amorphous InGaZnO4, O atom (neighbours Ga at 1.93 Å (which has 4 O), Zn at 1.94 Å (4 O), Ga at 2.16 Å (4 O), In at 2.17 Å (5 O); 2.1 Å from the defect) at an O vacancy (charge +1; the missing O was bonded to 1 Ga and 2 Zn; nearest metals Zn at 1.8 Å, Ga at 1.8 Å, Zn at 2.3 Å, Zn at 2.6 Å and Zn at 3.2 Å)
functional: r²SCAN
remark: a learned potential made the glass; it may ionize in a larger cell; this form is never the stable one in HSE06
net s spin on the atom (in its PAW sphere): 0.007 electrons
net p spin on the atom (in its PAW sphere): 0.045 electrons